| compound | space group | theory | result |
|---|---|---|---|
| YSb$_3$Te$_6$ | R3m | r2SCAN meta-GGA | heat of formation -0.5 eV atom⁻¹ |
| Sc$_5$Co$_2$Ir(111) slab | I4/mcm | r2SCAN meta-GGA | E$_{vac}$ − E$_F$ 3.1 eV |